Q: What does r²SCAN give for LiPdGa2 (space group Fm-3m) (at 5 GPa)?
A: The electronic density of states near the Fermi level (within about 0.2 eV) is 0.203 states/eV per atom and the average Fermi velocity is 11.43 10⁵ m/s.

Q: What does LDA give for fluorite-type CoSi2 (space group Fm-3m)?
A: The electronic density of states near the Fermi level (within about 0.2 eV) is 0.334 states/eV per atom and the average Fermi velocity is 7.678 10⁵ m/s.

Q: What does r2SCAN+rVV10 give for an ultrathin sheet of Mo2ReS3Se3 (biaxial in-plane strain ε = -1.5%) (remark: doubtful: the average over energy may be far from the value at the Fermi level itself, and can even change the other way)?
A: The electronic density of states near the Fermi level (within about 0.2 eV) is 0.665 states/eV per atom.

Q: What does GFN1-xTB (tight binding) give for MoNbSe<sub>4</sub> (space group No. 187) (remark: doubtful: it relaxed to a cell whose proportions differ from the given one's by over 8%)?
A: The electronic density of states near the Fermi level (within about 0.2 eV) is 0.810 states/eV per atom.

Task: estimate the GGA-PBE result for Ni7Au (space group P4/mmm).
Answer: electronic density of states near the Fermi level (within about 0.2 eV) 1.739 states/eV per atom, spin polarization around the Fermi energy -79.97 % and maximum local spin moment 0.686 μB

Q: What does GGA-PBEsol give for C<sub>5</sub>Ta<sub>4</sub>W (space group No. 87) (ε_[001] = +3%, uniaxial)?
A: The electronic density of states near the Fermi level (within about 0.2 eV) is 0.363 states/eV per atom.

Task: estimate the GGA-PBEsol result for C<sub>2</sub>Ge<sub>2</sub>Si<sub>3</sub>Ta (space group No. 6).
Answer: electronic density of states near the Fermi level (within about 0.2 eV) 0.182 states/eV per atom

Q: What does WC+SOC give for CoPdSi4 (space group P4/mmm)?
A: The electronic density of states near the Fermi level (within about 0.2 eV) is 0.216 states/eV per atom.

Task: estimate the WC result for AlFeLa<sub>2</sub>O<sub>6</sub> (space group No. 123) (pressurized to 6 GPa).
Answer: electronic density of states near the Fermi level (within about 0.2 eV) 0.258 states/eV per atom and spin polarization around the Fermi energy -57.03 %

Task: estimate the GGA-PBEsol result for AgCu2Sn (space group Amm2) (-1.5% biaxial strain in the (100) plane).
Answer: electronic density of states near the Fermi level (within about 0.2 eV) 0.263 states/eV per atom and E<sub>strain</sub> 3.583 meV per atom

Task: estimate the LDA result for FeMnNb<sub>2</sub> (space group No. 123).
Answer: electronic density of states near the Fermi level (within about 0.2 eV) 0.837 states/eV per atom, average Fermi velocity 3.190 10⁵ m/s, spin polarization around the Fermi energy 43.17 % and maximum local spin moment 0.788 μB

Task: estimate the GGA-PBEsol result for half-Heusler MnPdSb (space group No. 216).
Answer: electronic density of states near the Fermi level (within about 0.2 eV) 0.275 states/eV per atom, average Fermi velocity 7.927 10⁵ m/s, spin polarization around the Fermi energy 61.78 %, arithmetic mean of the Voigt and Reuss shear moduli 25.71 GPa, E<sub>VRH</sub> 71.65 GPa and elastic constant C<sub>11</sub> 132.6 GPa

Task: estimate the r²SCAN result for CoPd<sub>2</sub>Si<sub>6</sub> (space group No. 139).
Answer: electronic density of states near the Fermi level (within about 0.2 eV) 0.182 states/eV per atom

Q: What does GGA-PBEsol give for CdGeNi<sub>4</sub> (space group No. 187)?
A: The electronic density of states near the Fermi level (within about 0.2 eV) is 0.660 states/eV per atom.

Q: What does MS2 give for B4N3As (space group P3m1)?
A: The electronic density of states near the Fermi level (within about 0.2 eV) is 0.194 states/eV per atom.

Task: estimate the r²SCAN result for ordered W<sub>0.5</sub>Mo<sub>0.5</sub> (space group No. 25) (ε_[010] = +1.2%, uniaxial).
Answer: electronic density of states near the Fermi level (within about 0.2 eV) 0.479 states/eV per atom

Q: What does LDA+SOC give for WReS2Se2 (space group P3m1)?
A: The electronic density of states near the Fermi level (within about 0.2 eV) is 0.489 states/eV per atom.

Task: estimate the r²SCAN result for CuIn (space group P-6m2) (on the lattice of AgIn).
Answer: electronic density of states near the Fermi level (within about 0.2 eV) 0.328 states/eV per atom and average Fermi velocity 10.55 10⁵ m/s

Task: estimate the r²SCAN result for CCrSiTi (space group No. 160).
Answer: electronic density of states near the Fermi level (within about 0.2 eV) 0.914 states/eV per atom and average Fermi velocity 2.380 10⁵ m/s

Task: estimate the GGA-PBE result for MnNi<sub>2</sub>Pt (space group No. 25).
Answer: electronic density of states near the Fermi level (within about 0.2 eV) 0.885 states/eV per atom, spin polarization around the Fermi energy 3.28 % and maximum local spin moment 3.432 μB

Q: What does GGA-PBEsol give for Bi<sub>2</sub>BrO<sub>4</sub>Pr (space group No. 123)?
A: The electronic density of states near the Fermi level (within about 0.2 eV) is 1.051 states/eV per atom, the spin polarization around the Fermi energy is 97.12 % and the maximum local spin moment is 1.758 μB.

Task: estimate the GGA-PBE result for N<sub>3</sub>TiZr<sub>2</sub> (space group No. 139).
Answer: electronic density of states near the Fermi level (within about 0.2 eV) 0.382 states/eV per atom

Task: estimate the rSCAN result for IrAuRuAl (space group Pmmm) (at 9 GPa).
Answer: electronic density of states near the Fermi level (within about 0.2 eV) 0.711 states/eV per atom and average Fermi velocity 4.413 10⁵ m/s

Q: What does GGA-PBEsol give for ordered ZrIn<sub>1.5</sub>Al<sub>1.5</sub> (space group No. 115)?
A: The electronic density of states near the Fermi level (within about 0.2 eV) is 0.522 states/eV per atom.

Q: What does GGA-PBEsol give for Ba<sub>2</sub>O<sub>6</sub>RuZr (space group No. 123) (using the Sr<sub>2</sub>ZrRuO<sub>6</sub> cell parameters) (remark: doubtful: a missing or small moment may come from starting with too little spin, or none)?
A: The electronic density of states near the Fermi level (within about 0.2 eV) is 0.428 states/eV per atom, the spin polarization around the Fermi energy is 2.46 % and the maximum local spin moment is 0.193 μB.

Q: What does r²SCAN give for L12 Al<sub>3</sub>Y?
A: The electronic density of states near the Fermi level (within about 0.2 eV) is 0.286 states/eV per atom, the average Fermi velocity is 8.562 10⁵ m/s, the arithmetic mean of the Voigt and Reuss shear moduli is 68.73 GPa, the E<sub>VRH</sub> is 160.9 GPa, the elastic constant C<sub>11</sub> is 170.9 GPa and the elastic constant C<sub>12</sub> is 36.69 GPa.

Task: estimate the BLYP result for Na<sub>4</sub>PtRuSb<sub>4</sub> (space group No. 12) (+2.25% [010] uniaxial strain, lateral dimensions fixed).
Answer: electronic density of states near the Fermi level (within about 0.2 eV) 0.475 states/eV per atom

Q: What does LDA give for ordered Ta<sub>0.8</sub>Nb<sub>0.2</sub>C (space group No. 166) (+2% (0001) biaxial strain)?
A: The electronic density of states near the Fermi level (within about 0.2 eV) is 0.358 states/eV per atom, the E<sub>strain</sub> is 16.71 meV per atom and the mean in-plane stress (negative in compression) is 12.28 GPa.

Q: What does r²SCAN give for C<sub>3</sub>Ta<sub>2</sub>Zr (space group No. 164) (ε_[0001] = +2.4%, uniaxial)?
A: The electronic density of states near the Fermi level (within about 0.2 eV) is 0.281 states/eV per atom, the E<sub>strain</sub> is 9.384 meV per atom and the axial stress under uniaxial loading (tensile positive) is 10.90 GPa.

Q: What does r²SCAN give for A15 SiV<sub>3</sub> (space group No. 223) (pressurized to 8 GPa)?
A: The electronic density of states near the Fermi level (within about 0.2 eV) is 1.419 states/eV per atom.

Q: What does GGA-PBEsol give for PbS<sub>2</sub>V (space group No. 194) (remark: doubtful)?
A: The electronic density of states near the Fermi level (within about 0.2 eV) is 0.353 states/eV per atom.

Task: estimate the revPBE result for SnGe (space group F-43m) (remark: doubtful).
Answer: electronic density of states near the Fermi level (within about 0.2 eV) 0.057 states/eV per atom